Calculated properties

Compound & Symmetry & Method & Formation enthalpy [eV/atom] & measured \\
\hline
Ba$_2$ZrSnO$_6$ & P4/mmm & r2SCAN & -3.0 & - \\
NaLi$_3$CrO$_5$ & P$\bar{1}$ & r2SCAN & -2.0 & - \\
ZnIn$_2$SnN$_4$ & Pm & r2SCAN & -0.1 & - \\
KInGeTe4 & I-4 & r2SCAN & -0.5 & - \\
LiAgVO$_4$ & Imma & r2SCAN+U & -1.7 & - \\
AgAl$_2$Te$_3$Br & Cm & r2SCAN+rVV10 & -0.6 & - \\
calcium heptafluorotantalate (CaTaF$_7$) & Imm2 & HSE06 & -3.6 & - \\
IrTeI & P21/m & r2SCAN+D4 & -0.2 & - \\
Be$_3$(BO$_3$)F$_3$ & Cmc2$_1$ & r2SCAN & -3.1 & - \\
WRe$_2$B & Pnma & PBE & -0.2 & - \\
Pa$_3$USb$_5$ & P6$_3$/mcm & r2SCAN+rVV10 & -0.6 & - \\
NbMoO$_3$Cl$_5$ & Cm & r2SCAN+rVV10 & -1.8 & - \\
KSrTaTcO$_6$ & F$\bar{4}$3m & r2SCAN+rVV10 & -2.7 & - \\
BaEuO2 & R-3m & r2SCAN & -2.9 & - \\
MoTcS$_2$Br$_2$ & Imm2 & r2SCAN & -0.8 & - \\
potassium telluride (K$_2$Te) & Fm$\bar{3}$m & PBE & -1.0 & - \\
Lu$_3$InO$_6$ & R3 & r2SCAN & -3.3 & - \\
Ta$_2$O$_3$I$_4$ & I4$_1$ & r2SCAN & -1.7 & - \\
inverse Heusler Ti$_2$MnAl & - & PBE & -0.2 & - \\
gallium trifluoride (GaF$_3$) & I4/mcm & r2SCAN+U & -2.9 & GaF3 (R-3c): formation enthalpy = -3.045 eV/atom \\
Nb$_{13}$Sb$_3$ & Fm$\bar{3}$ & PBE & -0.2 & - \\
NaGdTi2O6 & No. 31 & r2SCAN+U & -3.3 & - \\
CrVO$_3$ & R32 & r2SCAN+U & -2.4 & - \\
Li$_2$VF$_4$ & Cmmm & r2SCAN+U & -3.0 & - \\